First-principles data

compound & space group & system & theory & result \\
\hline
Al1 Os2 Ta1 & Fm$\bar{3}$m & gap: HSE06, wavelength: 365, period: 100, width: 30, height: 200 & r2SCAN, with independent particles & Re(ñ) of the film at 365 nm 5.51; 365 nm k value of the film 3.10 \\
B2 Hf1 Mo2 & P4/mbm & - & the Boltzmann equation for a metal (r2SCAN, scaled by Ziman's formula, with PBEsol's spin-orbit correction) & Ziman resistivity ρ$_e$-ph at T = 77 K (r²SCAN plus SOC correction, if any) 3.11 micro-ohm cm \\